otherwise H-covered Si(001)-2×1 with rebonded SB steps, reaction SiH3CH3(g) → SiH2CH3* + H* (dissociative adsorption) at two neighbouring rebonded atoms at a step's foot (bare Si and bare Si), 4.73 nm² cell
functional: r2SCAN+rVV10
remark: the saddle may be that of another motion
ΔZPE‡ (transition state minus adsorbed state): -0.03 eV
difference in zero-point energy between the transition state and the separated reactants: -0.02 eV

decomposition of surface-bound CCCHCHCC to surface-bound CCCHCCC and hydrogen adatom on Mo(321)
functional: rev-vdW-DF2
remark: not checked against measurements
reaction energy at infinite separation of the adsorbed species: 0.08 eV

interstitial molecular N$_{2}$ in amorphous indium gallium oxide (In:Ga = 1:1), void-adjacent site where it sits as molecular N$_{2}$ in charge state 0, one N bonded to In at 2.50 Å and the other to no metal, E$_{F}$ at the CBM, relative to N$_{2}$ gas
functional: HISS
remark: a learned potential made the glass; not checked against measurements; without dispersion; one site in one model
charged-state formation energy (q = 0): 1.51 eV

amorphous oxide with a metal composition of In:Ga:Zn = 2:1:1, In atom (neighbours O at 2.06, 2.15, 2.18, 2.20 and 2.28 Å; nearest metal In at 3.32 Å; 4.73 Å from the defect) at an O vacancy (charge +1; the missing O was bonded to 2 In and 2 Zn; nearest metals Zn at 1.8 Å, Zn at 1.9 Å, In at 2.0 Å, In at 2.4 Å and Ga at 3.7 Å)
functional: r²SCAN
remark: a learned potential made the glass; it may ionize in a larger cell; this form is never the stable one in HSE06
spin-up minus spin-down s-electron count in the atomic PAW sphere: 0.006 electrons
l = 1 projected spin population in the atom's PAW augmentation sphere: 0.001 electrons
local d spin magnetization in the PAW sphere: 0.000 electrons

Al(CH3)3 on Ge(111) with every top-layer Ge atom capped by one Cl, adsorbed without dissociation, 0.80/nm²
functional: rev-vdW-DF2//r2SCAN+rVV10
remark: not checked against measurements
E$_{ads}$ (vs. ½ Al2Me6): 0.11 eV

[Fe(C$_{6}$H$_{4}$NO$_{2}$)(H$_{2}$O)$_{4}$]²⁺ in aqueous solution, octahedral, sextet, ligand bound by 1 carboxyl O and 1 ring N; ligand, in any protonation state: picolinate
functional: ωB97M-V/SMD//B3LYP-D4 with 12 explicit outer waters
total IAO charge of the explicit outer hydration shell: 0.64 e

clean (110) surface of rutile-phase TiO$_{2}$ following HBr adsorption to a coverage of 7.8 molecules/nm², simulation cell with a 1.15 nm² cross-section parallel to the surface
functional: r2SCAN+rVV10
remark: sensitive to the slab's thickness
change in the vacuum level from the unmodified surface, with potentials aligned deep in the slab: 1.13 eV

restructured clean m-HfO$_{2}$(001) after adsorption of 0.9 HF molecules per nm², simulation cell with a 1.05 nm² cross-section parallel to the surface
functional: r2SCAN+rVV10
avg. Bader partial charge prior to modification, surface Hf binding 1 added F: 2.65 e
mean net atomic charge (Bader) after modification, surface Hf with 1 added F neighbours: 2.72 e
mean d(Hf–O) of intact back bonds, pre-modification, surface Hf receiving 1 added F: 2.056 Å
final mean length of surviving Hf–O back bonds at surface Hf coordinated by 1 added F: 2.127 Å

gaseous PdF4, name: palladium tetrafluoride
functional: binary-encounter-Bethe (BEB) theory on Hartree-Fock orbitals with an ωB97M-V threshold
remark: not checked against measurements; its ionization threshold is unsure; Hartree-Fock's electronic state may differ from DFT's
total ionisation cross section σ$_{ion}$ for 15 eV electrons: 0.0268 Å²
total ionisation cross section σ$_{ion}$ for 20 eV electrons: 0.449 Å²
total ionisation cross section σ$_{ion}$ for 30 eV electrons: 2.55 Å²
total ionisation cross section σ$_{ion}$ for 50 eV electrons: 5.17 Å²
total ionisation cross section σ$_{ion}$ for 70 eV electrons: 6.40 Å²
total ionisation cross section σ$_{ion}$ for 100 eV electrons: 7.10 Å²

shorted capacitor of monoclinic (P21/c) Hf0.5Zr0.5O2 (001) between Si-ended CoSi2(001) electrodes, 8 cation planes thick, ordered alloy, clamped to the polar phase's lattice, twofold axis a along the polar phase's long axis, fluorite-type CoSi2 strained to fit the film, abrupt single-domain model, planes counted from an interface, mean of both sides
functional: r2SCAN+rVV10
remark: not checked against measurements; the electrode is strained by up to 5.1%
mean cation Bader charge q$_{Bader}$ in cation plane 1: 2.47 e
mean cation Bader charge q$_{Bader}$ in cation plane 2: 2.66 e
mean cation Bader charge q$_{Bader}$ in cation plane 3: 2.66 e
mean cation Bader charge q$_{Bader}$ in cation plane 4: 2.66 e

amorphous oxide with a metal composition of In:Ga:Zn = 1:2:1, O atom (bonded to 2 Ga and 1 Zn; 2.52 Å from the defect) at interstitial H (charge -1; as H on metal; nearest metals Ga at 1.6 Å, Zn at 2.1 Å, Ga at 2.7 Å, Ga at 3.1 Å and Ga at 3.2 Å)
functional: r²SCAN
remark: not checked against measurements; a learned potential made the glass; usually not the lowest form at this charge; includes a lasting rearrangement of the glass; without the cell's charged background, about 0.2 eV higher per unit of positive charge; with the core hole its sign may differ
ΔE$_{B}$(O 1s, initial state) with respect to the pristine-film O average: -0.48 eV
O 1s binding energy shift without final-state effects, relative to the same atom in the absence of the defect: -0.37 eV

gaseous MoO2Cl2(OMe2), name: dichloro(dimethyl ether)dioxomolybdenum
functional: ωB97X-D3(BJ)
zero-point vibrational energy: 2.517 eV

amorphous oxide with a metal composition of In:Ga:Zn = 1:1:4, O atom (neighbours Ga at 1.80 Å (which has 4 O), Zn at 1.97 Å (4 O), In at 2.30 Å (6 O); 2.45 Å from the defect) at interstitial H (charge -1; as H on metal; nearest metals In at 1.8 Å, Ga at 2.4 Å, Zn at 2.6 Å, Zn at 2.7 Å and Ga at 3.3 Å)
functional: LAK on r2SCAN geometries
remark: such values missed their lab check; a learned potential made the glass; usually not the lowest form at this charge
nuclear quadrupole coupling constant C_Q of ¹⁷O: -3.83 MHz
electric field gradient asymmetry parameter: 0.87

tantalum trialuminide [I4/mmm], off-center Cl on the Ta site, D0_22 structure
functional: RPBE + defect scattering theory
remark: not checked against measurements; only the initial slope, as a whole at.% may add far less; spin-orbit coupling would change it
Tr(Δρ$_{0}$)/(3c) (c → 0): 92.8 μΩ cm per at.%

beta-trisilicon tetranitride, point defect As$_{Si}$, defects of charge +1 at 1 × 10²⁰ cm⁻³, no scattering by free electrons or holes
functional: r2SCAN + T-matrix and Boltzmann transport
remark: this method missed its lab check on dopants that give free carriers; the defect's scattering is probably a little low; this method makes the pure crystal's conductivity far too high
phonon thermal conductivity normal to the c-axis at 300 K: 88.7 W/(m K)
κ$_{ph}$(300 K) along c: 167 W/(m K)

bare Si(001)-2×1 surface, reaction SiH4(g) → SiH3* + H* (dissociative adsorption) at neighbouring atoms of two dimers in one row (bare Ge and bare Ge), cell cross-section 2.36 nm² parallel to the surface
functional: RPBE//r2SCAN+rVV10
remark: not checked against measurements; a state with two lone dangling bonds may have a lower, spin-polarized form
ΔE$_{rxn}$ from the separated reactants to the product: -0.67 eV

a-InGaZnO$_{4}$ at a low density of 4.75 g/cm³, In atom (bonded to 5 O; 3.92 Å from the defect) at an O vacancy holding one H (charge -1; as H on metal; the missing O was bonded to 3 In; nearest metals In at 2.0 Å, In at 2.6 Å, In at 2.9 Å, Zn at 3.1 Å and In at 3.6 Å)
functional: HSE06 on r2SCAN geometries
remark: such values missed their lab check, which had only other elements; a learned potential made the glass; metals trap two of the electrons, and in HSE06 such forms are almost never as stable as charge +1
QCC C_Q for In-115: 246 MHz

vacant O site near the boundary between non-crystalline SiO$_{2}$ and non-crystalline InGaZnO$_{4}$ (model 2), 1.8 Å into the amorphous SiO2 from interface 1, total charge 0, reaction: Si-Si + HF → Si-F + H-Si
functional: r2SCAN+rVV10
remark: one path at one site in one model; may include a change elsewhere in the stack; not checked against measurements
back-reaction barrier, E$_{b}$,rev: 3.84 eV

Ta_Si in CsCl-type RuSi(110) (Ru/Si termination, site depth 2.1 Å)
functional: RPBE on rescaled rev-vdW-DF2 geometries
remark: the same calculation in rev-vdW-DF2 missed its lab check on pure metals
substitution energy E$_{sub}$ (Ta on the Si site, elemental solid reference states): 0.11 eV
ΔE$_{seg}$ (this site minus the equivalent site at 4.2 Å depth): -0.34 eV

gallium(III) nitride, point defect Os$_{Ga}$, spin magnetic moments of 0 and 1 μB in charge states +1 and 0, respectively
functional: r²SCAN
remark: one charge would lose its carrier to a band; from an extrapolated curve; such values missed their lab check
reorganisation energy λ for q = 0, starting at the q = +1 equilibrium geometry: 0.49 eV
HR factor, q = 0, starting at the q = +1 geometry: 19

aqueous-phase reaction of OH⁻ with GeF$_{3}$-GeH$_{3}$ (Ge cluster model) that breaks the Ge-Ge bond, 3 extra explicit H2O, [etchant] = 1 M, associative pathway
functional: r2SCAN-D4/SMD//B3LYP-D4
remark: this method missed its lab check; ωB97M-V's barriers for Ge and SiGe are far above those from measured etch rates
ΔG‡(25 °C, largest rise from reactants or any earlier minimum): 125.2 kJ mol⁻¹
per-bond log10 TST rate (rate in s⁻¹) for 1 M etchant at T = 25 °C: -9.1

wurtzite-structure AlN with an overall cation-site Sc fraction of 16.7% and the dopants filling adjacent cation layers along c in turn, Al$_{40}$Sc$_{8}$N$_{48}$ supercell, cell shape and volume relaxed to zero stress
functional: LDA
longitudinal sound velocity v$_{33}$^D: 9.93 km/s

an isolated pair of neutral Br and Os atoms, lowest electronic state found, spin-unrestricted
functional: scalar-relativistic ωB97M-V
remark: unlike r2SCAN's
excess of α over β electrons at an interatomic distance of 1.5 Å: 1

Ga(NEt2)3 adsorbed on α-cristobalite SiO2(101) with 4.9 single silanols per nm², adsorbed without dissociation, 0.61/nm²
functional: ωB97M-V//r2SCAN+rVV10
remark: the same calculation in r2SCAN+rVV10 missed its lab check; counts from the monomer, though the vapour can be largely dimers; at best metastable, as a reacted form is lower in r2SCAN+rVV10
energy of adsorption, negative when adsorption is favorable: -1.33 eV

4H-carborundum [P6$_{3}$mc], H$_{i}$-O$_{i}$ complex, 4H polytype, charge -1, Cs symmetry, local vibrational mode: the 3rd highest of 4
functional: PBEsol at r2SCAN's lattice
remark: the structure may be metastable in r2SCAN
harmonic wavenumber: 1287 1/cm

amorphous In-Ga-Zn oxide (In:Ga:Zn = 2:1:2), O atom (bonded to 1 In and 2 Zn; to 1 In and 3 Zn without the defect; 2.51 Å from the defect) at an O vacancy holding one H (charge +1; as H on metal; the missing O was bonded to 3 In and 1 Zn; nearest metals Zn at 1.8 Å, In at 2.2 Å, In at 2.4 Å, In at 2.6 Å and In at 3.2 Å)
functional: HSE06 on r2SCAN geometries
remark: such values missed their lab check; a learned potential made the glass
nuclear quadrupole coupling constant C_Q of ¹⁷O: -2.90 MHz

gaseous Si(OMe)3(OtBu), name: (tert-butoxy)trimethoxysilane
functional: ωB97X-D3(BJ)
zero-point vibrational energy: 7.004 eV

polar orthorhombic HfO$_{2}$ (space group Pca2_1) with 6.25% of the cations replaced by Sc and 6.25% by Nb, σ = 0, Hf$_{28}$Sc$_{2}$Nb$_{2}$O$_{64}$ SQS (one configuration), homogeneous P reversal through P4_2/nmc
functional: r2SCAN+rVV10
remark: this method missed its lab check; real films switch at far lower fields
intrinsic E$_{c}$ from the steepest slope of the path (forward): 18.4 MV/cm
homogeneous-switching coercive field from the path's steepest slope, backward: 18.7 MV/cm

interstitial O in a non-crystalline In-Ga-Zn mixed oxide (In:Ga:Zn = 4:2:3 by moles of metal)
functional: HSE06
remark: a learned potential made the glass; not checked against measurements, and a related check on crystals missed
std. dev. of the charge-state transition level ε(0/-2) over sites: 0.28 eV
σ[ε(0/-2) − E$_{V}$] over sites: 0.26 eV

amorphous oxide with a metal composition of In:Ga:Zn = 1:1:2, O atom (bonded to 4 Zn; 3.98 Å from the defect) at an O vacancy holding two H (charge +2; as one H on metal and a hydroxyl; the missing O was bonded to 2 In and 2 Zn; nearest metals In at 2.0 Å, Zn at 2.5 Å, In at 2.8 Å, Zn at 3.1 Å and Zn at 3.5 Å)
functional: HSE06 on r2SCAN geometries
remark: such values missed their lab check; a learned potential made the glass
nuclear quadrupole coupling constant C_Q of ¹⁷O: 1.94 MHz

ordered In$_{0.125}$Al$_{0.875}$N [Cm], point defect Ni$_{In}$, ordered alloy
functional: DD-RSH-CAM
remark: this method missed its lab check on levels
300 K emission peak width (FWHM) for capture of a CBM electron by the 0 charge state: 0.65 eV

(111)-oriented CoSi$_{2}$ with a bare surface ending in the atomic planes Si, Co, Si, surface Si atom (bonded to 3 Co and 3 Si, and to F of the adsorbate; 0.1 Å below the adsorbate-free surface's top heavy atom) beside adsorbed atomic F, surface coverage 0.91 nm⁻²
functional: r2SCAN+rVV10
d(Si–Co): 2.31 Å
length of the shortest silicon–silicon bond: 2.57 Å
Si-Si bond length (max): 2.58 Å
d(Si–F_ads): 1.61 Å